Simulation summary

r²SCAN run on monoclinic GaN4Y3 (space group C2/m) finished: mean distance from the Y site to its 6 nearest neighbours = 2.402 Å
HSE run on hexagonal Fe2LaPb (space group P63/mmc) (remark: doubtful: it includes the strain energy of another functional's geometry) finished: formation energy = 0.23 eV per atom
rev-vdW-DF2 run on Ga5Al3TeSe7 (space group P3m1), at 3 GPa finished: volume = 23.7 Å³ per atom
GGA-PBEsol run on Pd3Ni3Ag2AuGa6 (space group R3) finished: formation energy = -0.32 eV per atom
rVV10 run on orthorhombic C2F3N (space group Cmc21), at 3 GPa finished: calculated smallest direct gap = 6.587 eV
r²SCAN run on anatase titanium dioxide (space group I41/amd), [001], [110] shear strain component = +2.25% finished: energy relative to the unstrained cell = 0.937 meV/atom, shear stress = 1.182 GPa
PBEsol+DMFT run on triclinic AlCo2Cu4 (space group P1) finished: largest lasting moment of a d shell in the paramagnet = 0.727 μB, largest instantaneous moment of a d shell = 1.529 μB, mass enhancement of the quasiparticles = 2.068
GGA-PBEsol run on rhombohedral MgS3Se2Zn4 (space group R3m) finished: calculated band gap = 1.43 eV
r²SCAN run on Ba2UCdO6 (space group Fm-3m) finished: formation energy = -2.95 eV per atom
GGA-PBEsol run on Y3Cu4As4 (space group Immm) finished: volume = 17.7 Å³ per atom
PBEsol+DMFT run on MnPt3Ni4 (space group P4/mmm), +1% biaxial strain in the (001) plane (remark: not the ground state) finished: largest lasting moment of a d shell in the paramagnet = 3.462 μB, largest instantaneous moment of a d shell = 3.635 μB
MVS run on tetragonal BiCd2PRb2 (space group P4mm) finished: mean electron effective mass = 0.23 electron masses
DFT-LDA run on RbAgSiCl6 (space group P312) finished: calculated smallest direct gap = 2.422 eV
HSE run on monoclinic Cu3Ni2Ru (space group Pm), -1% (010) biaxial strain finished: density of states within about 0.2 eV of the Fermi level = 0.460 states/eV per atom
r²SCAN+D3(BJ) run on Au2ClF3 (space group P-1) (remark: doubtful: it includes the strain energy of another functional's geometry) finished: energy relative to the C2 order with 50% unlike pairs = -33.89 meV/atom
HSE run on TaP (space group I41md), +1% uniaxial strain along [001] finished: energy relative to the unstrained cell = 1.338 meV/atom, uniaxial stress, positive in tension = 2.724 GPa